{"formula": "polar orthorhombic (Pca21) Hf0.5Zr0.5O2 with Er on 6.25% of the cation sites and compensating vacancies on 1.56% of the O sites", "case": "(001) film at 0% biaxial strain, one quasi-random Hf15Zr15Er2O63 cell, uniform polarization reversal with the polar and spacer layers swapping roles", "xc": "r2SCAN+rVV10", "remark": "this method missed its lab check; real films switch at far lower fields", "intrinsic coercive field from the path's steepest slope (forward) [MV/cm]": 10.8, "intrinsic coercive field from the path's steepest slope (backward) [MV/cm]": 8.6}
{"formula": "Pca21 HfO2 with Se replacing 3.12% of the anions", "case": "tetragonal-phase-mediated homogeneous ferroelectric switching, Hf32O62Se2 supercell, zero external stress", "xc": "LDA", "remark": "the same calculation in r2SCAN+rVV10 missed its lab check; the tetragonal structure is distorted; real films switch at far lower fields", "intrinsic coercive field from the path's steepest slope (forward) [MV/cm]": 17.9, "intrinsic coercive field from the path's steepest slope (backward) [MV/cm]": 23.5}